DFT results

Formula  Space group  Case  Method  Remark  Result
quartz (O2Si)  P3221  Sb atom occupying a Si lattice site (SbSi), charge 0, spin 1/2, about C1 symmetry, nucleus: O with 1 Si at 1.62 Å and 1 Sb at 1.97 Å, 1.97 Å from the atom with the most spin  r²SCAN on HSE06 geometries  -  ¹⁷O NQCC -4.76 MHz; Voronoi spin population of the atom 0.234 electrons
low-density a-InGaZnO4 model with ρ = 5.53 g·cm⁻³  -  O atom (bonded to 1 In, 1 Ga and 2 Zn; 2.80 Å from the defect) at an O vacancy (charge 0; the missing O was bonded to 2 In and 1 Zn; nearest metals In at 1.6 Å, In at 1.9 Å, Zn at 3.4 Å, Zn at 3.4 Å and Zn at 3.5 Å)  HSE06 on r²SCAN geometries  such values missed their lab check; a learned potential made the glass; the sign means little, as η is near 1  C_Q (e²qQ/h) of ¹⁷O -2.01 MHz